Calculated properties

formula, system, theory, remark, result
wurtzite GaN with Zn on 8.33% of the cation sites and Zr on 8.33% of the cation sites, "(0001) film at -2% biaxial strain, one quasi-random Ga40Zn4Zr4N48 cell, single domain", r²SCAN+rVV10, -, clamped-ion piezoelectric constant e33 -1.01 C/m²; internal-strain part of the piezoelectric constant e33 1.86 C/m²; clamped-ion elastic constant C33 459 GPa
wurtzite Al0.75Sc0.25N with Be on 4.17% of the cation sites and O on 4.17% of the anion sites, "stress-free, one quasi-random Al34Sc12Be2N46O2 cell, single domain", r²SCAN+rVV10, -, clamped-ion piezoelectric constant e33 -0.49 C/m²; internal-strain part of the piezoelectric constant e33 2.80 C/m²; clamped-ion elastic constant C33 385 GPa
polar orthorhombic (Pca21) HfO2 with Yb on 6.25% of the cation sites and compensating vacancies on 1.56% of the O sites, "stress-free, one quasi-random Hf30Yb2O63 cell, single domain, axis 1 the long one and 3 along the polarization as counted from fluorite", r²SCAN+rVV10, -, clamped-ion piezoelectric constant e33 0.58 C/m²; internal-strain part of the piezoelectric constant e33 -1.88 C/m²; clamped-ion elastic constant C33 445 GPa
HfO2 in the polar orthorhombic Pca2_1 phase, "(011) film, equibiaxial strain -3%, single domain, long axis labelled 1, polarization axis labelled 3 with its sense taken from the fluorite parent", r²SCAN+rVV10, -, clamped-ion piezoelectric constant e33 0.64 C/m²; internal-strain part of the piezoelectric constant e33 -2.25 C/m²; clamped-ion elastic constant C33 491 GPa
ZrO2 in the polar orthorhombic Pca2_1 phase, "(111) film, equibiaxial strain +1%, single domain, long axis labelled 1, polarization axis labelled 3 with its sense taken from the fluorite parent", r²SCAN+rVV10, -, clamped-ion piezoelectric constant e33 0.66 C/m²; internal-strain part of the piezoelectric constant e33 -2.23 C/m²; clamped-ion elastic constant C33 415 GPa
wurtzite-phase Al0.67Sc0.33N in which phosphorus occupies 4.17% of the anion positions, "0 GPa, Al32Sc16P2N46 quasirandom supercell, single configuration, one polar domain", r²SCAN+rVV10, -, clamped-ion piezoelectric constant e33 -0.53 C/m²; internal-strain part of the piezoelectric constant e33 2.66 C/m²; clamped-ion elastic constant C33 366 GPa
polar orthorhombic (Pca21) HfO2 with Lu on 6.25% of the cation sites and compensating vacancies on 1.56% of the O sites, "stress-free, one quasi-random Hf30Lu2O63 cell, single domain, axis 1 the long one and 3 along the polarization as counted from fluorite", r²SCAN+rVV10, -, clamped-ion piezoelectric constant e33 0.58 C/m²; internal-strain part of the piezoelectric constant e33 -1.86 C/m²; clamped-ion elastic constant C33 446 GPa
polar orthorhombic (Pca21) HfO2 with Ti on 6.25% of the cation sites, "(001) film at +2% biaxial strain, one quasi-random Hf30Ti2O64 cell, single domain, axis 1 the long one and 3 along the polarization as counted from fluorite", r²SCAN+rVV10, -, clamped-ion piezoelectric constant e33 0.58 C/m²; internal-strain part of the piezoelectric constant e33 -2.79 C/m²; clamped-ion elastic constant C33 438 GPa
HfO2 (polar orthorhombic Pca2₁) doped with Er on 18.8% of the cation sublattice and charge-balanced by vacancies on 4.69% of O sites, "mechanically free, single Hf26Er6O61 SQS, monodomain, long axis as 1, polarization as 3, sign of P taken from the fluorite reference", r²SCAN+rVV10, the polar phase is strongly distorted; functionals disagree widely, clamped-ion piezoelectric constant e33 0.36 C/m²; internal-strain part of the piezoelectric constant e33 -0.38 C/m²
polar orthorhombic (Pca21) ZrO2 with Ga on 6.25% of the cation sites and compensating vacancies on 1.56% of the O sites, "(001) film at +2% biaxial strain, one quasi-random Zr30Ga2O63 cell, single domain, axis 1 the long one and 3 along the polarization as counted from fluorite", r²SCAN+rVV10, -, clamped-ion piezoelectric constant e33 0.52 C/m²; internal-strain part of the piezoelectric constant e33 -2.33 C/m²; clamped-ion elastic constant C33 407 GPa
"(Mg, Si)-codoped w-AlN with Mg on 25% and Si on 25% of cation sites", "0 GPa, Al24Mg12Si12N48 quasirandom supercell, single configuration, one polar domain", r²SCAN+rVV10, -, clamped-ion piezoelectric constant e33 -0.42 C/m²; internal-strain part of the piezoelectric constant e33 1.89 C/m²; clamped-ion elastic constant C33 461 GPa
"(Zn, Ti)-codoped w-AlN with Zn on 25% and Ti on 25% of cation sites", "0 GPa, Al24Zn12Ti12N48 quasirandom supercell, single configuration, one polar domain", r²SCAN+rVV10, -, clamped-ion piezoelectric constant e33 -0.84 C/m²; internal-strain part of the piezoelectric constant e33 2.43 C/m²; clamped-ion elastic constant C33 399 GPa
polar orthorhombic (Pca21) ZrO2 with La on 6.25% of the cation sites and F on 3.12% of the anion sites, "mechanically free, single Zr30La2O62F2 SQS, monodomain, long axis as 1, polarization as 3, sign of P taken from the fluorite reference", r²SCAN+rVV10, -, clamped-ion piezoelectric constant e33 0.61 C/m²; internal-strain part of the piezoelectric constant e33 -2.31 C/m²; clamped-ion elastic constant C33 412 GPa
wurtzite-type GaN containing Ge at 12.5% of cation sites and charge-balancing cation vacancies at 4.17% of cation sites, "0 GPa, Ga40Ge6N48 quasirandom supercell, single configuration, one polar domain", r²SCAN+rVV10, -, clamped-ion piezoelectric constant e33 -0.81 C/m²; internal-strain part of the piezoelectric constant e33 1.62 C/m²; clamped-ion elastic constant C33 462 GPa
Ti-alloyed polar Pca2₁ ZrO2 with Ti on 6.25% of cation sites, "single-domain (001) epitaxial film at +3% in-plane biaxial strain, single Zr30Ti2O64 SQS, 1 ∥ long axis, 3 ∥ polarization defined relative to the fluorite phase", r²SCAN+rVV10, -, clamped-ion piezoelectric constant e33 0.54 C/m²; internal-strain part of the piezoelectric constant e33 -3.13 C/m²; clamped-ion elastic constant C33 400 GPa
polar orthorhombic (Pca21) ZrO2 with uncompensated vacancies on 3.12% of the O sites, "(111) film at -2% biaxial strain, Zr32O62 cell, single domain, axis 1 the long one and 3 along the polarization as counted from fluorite", r²SCAN+rVV10, -, clamped-ion piezoelectric constant e33 0.66 C/m²; internal-strain part of the piezoelectric constant e33 -3.36 C/m²; clamped-ion elastic constant C33 419 GPa
"(In, Y)-codoped w-AlN with In on 12.5% and Y on 12.5% of cation sites", "0 GPa, Al36In6Y6N48 quasirandom supercell, single configuration, one polar domain", r²SCAN+rVV10, -, clamped-ion piezoelectric constant e33 -0.54 C/m²; internal-strain part of the piezoelectric constant e33 2.24 C/m²; clamped-ion elastic constant C33 401 GPa
wurtzite Al0.83Sc0.17N with La on 12.5% of the cation sites, "stress-free, one quasi-random Al34Sc8La6N48 cell, single domain", r²SCAN+rVV10, -, clamped-ion piezoelectric constant e33 -0.61 C/m²; internal-strain part of the piezoelectric constant e33 2.69 C/m²; clamped-ion elastic constant C33 363 GPa
polar orthorhombic (Pca21) HfO2 with Mg on 3.12% of the cation sites and compensating vacancies on 1.56% of the O sites, "(001) film at -1% biaxial strain, one quasi-random Hf31MgO63 cell, single domain, axis 1 the long one and 3 along the polarization as counted from fluorite", r²SCAN+rVV10, -, clamped-ion piezoelectric constant e33 0.60 C/m²; internal-strain part of the piezoelectric constant e33 -1.55 C/m²; clamped-ion elastic constant C33 457 GPa
"(Zn, Ti)-codoped w-AlN with Zn on 4.17% and Ti on 4.17% of cation sites", "0 GPa, Al44Zn2Ti2N48 quasirandom supercell, single configuration, one polar domain", r²SCAN+rVV10, -, clamped-ion piezoelectric constant e33 -0.51 C/m²; internal-strain part of the piezoelectric constant e33 2.05 C/m²; clamped-ion elastic constant C33 461 GPa
wurtzite Al0.67Sc0.33N with Y on 2.08% of the cation sites, "stress-free, one quasi-random Al31Sc16YN48 cell, single domain", r²SCAN+rVV10, -, clamped-ion piezoelectric constant e33 -0.50 C/m²; internal-strain part of the piezoelectric constant e33 3.06 C/m²; clamped-ion elastic constant C33 358 GPa
wurtzite-type Zn0.67Mg0.33O containing In at 8.33% of cation sites and charge-balancing cation vacancies at 4.17% of cation sites, "0 GPa, Zn26Mg16In4O48 quasirandom supercell, single configuration, one polar domain", r²SCAN+rVV10, -, clamped-ion piezoelectric constant e33 -0.29 C/m²; internal-strain part of the piezoelectric constant e33 2.86 C/m²; clamped-ion elastic constant C33 250 GPa
Ce-alloyed polar Pca2₁ Hf0.5Zr0.5O2 with Ce on 6.25% of cation sites, "single-domain (111) epitaxial film at -1% in-plane biaxial strain, single Hf15Zr15Ce2O64 SQS, 1 ∥ long axis, 3 ∥ polarization defined relative to the fluorite phase", r²SCAN+rVV10, -, clamped-ion piezoelectric constant e33 0.65 C/m²; internal-strain part of the piezoelectric constant e33 -2.37 C/m²; clamped-ion elastic constant C33 441 GPa
Hf0.5Zr0.5O2 in the polar orthorhombic Pca2_1 phase, "single-domain (001) epitaxial film at +3% in-plane biaxial strain, single Hf16Zr16O64 SQS, 1 ∥ long axis, 3 ∥ polarization defined relative to the fluorite phase", r²SCAN+rVV10, -, clamped-ion piezoelectric constant e33 0.57 C/m²; internal-strain part of the piezoelectric constant e33 -3.10 C/m²; clamped-ion elastic constant C33 411 GPa
wurtzite Al0.75Sc0.25N doped with Be on 18.8% of cation sites and charge-compensated by vacancies on 6.25% of the N sites, "0 GPa, Al27Sc12Be9N45 quasirandom supercell, single configuration, one polar domain", r²SCAN+rVV10, -, clamped-ion piezoelectric constant e33 -0.26 C/m²; internal-strain part of the piezoelectric constant e33 2.82 C/m²; clamped-ion elastic constant C33 343 GPa
polar orthorhombic (Pca21) HfO2 with Mg on 6.25% of the cation sites and compensating vacancies on 3.12% of the O sites, "(111) film at 0% biaxial strain, one quasi-random Hf30Mg2O62 cell, single domain, axis 1 the long one and 3 along the polarization as counted from fluorite", r²SCAN+rVV10, -, clamped-ion piezoelectric constant e33 0.52 C/m²; internal-strain part of the piezoelectric constant e33 -1.48 C/m²; clamped-ion elastic constant C33 451 GPa
HfO2 (polar orthorhombic Pca2₁) doped with Ba on 3.12% of the cation sublattice and charge-balanced by vacancies on 1.56% of O sites, "single-domain (111) epitaxial film at -3% in-plane biaxial strain, single Hf31BaO63 SQS, 1 ∥ long axis, 3 ∥ polarization defined relative to the fluorite phase", r²SCAN+rVV10, -, clamped-ion piezoelectric constant e33 0.57 C/m²; internal-strain part of the piezoelectric constant e33 -2.88 C/m²; clamped-ion elastic constant C33 472 GPa